Simulation summary

1. cubic In2O3, magnesium substituting for indium (Mg_In), charge 0, spin 1/2, on the In site with 6 O at a mean 2.19 Å, about C2 symmetry, nucleus: In with 6 O at 2.12 to 2.24 Å, 4.99 Å from the atom with the most spin, mean of 2 alike: DD-PBE0 on HSE06 geometries (remark: a lower, rearranged state exists; the isotropic part lacks core polarization) A_iso(¹¹⁵In) -12.4 MHz, b(¹¹⁵In) (A∥ = a + 2b) 0.49 MHz
2. ZnGaInO4 [No. 10], nitrogen–nitrogen defect pair (N_O–N_O), Ga and Zn ordered in rows, charge +3, spin 1/2, on the O site with 2 Ga and 2 Zn at a mean 1.99 Å and the O site with 1 Ga and 3 In at a mean 2.15 Å, about Cs symmetry, nucleus: In with 5 O at 2.09 to 2.19 Å, 2.96 Å from the atom with the most spin, mean of 2 alike: PBEsol on HSE06 geometries (remark: the isotropic part lacks core polarization) A_iso(¹¹⁵In) 37.4 MHz, b(¹¹⁵In) (A∥ = a + 2b) 3.05 MHz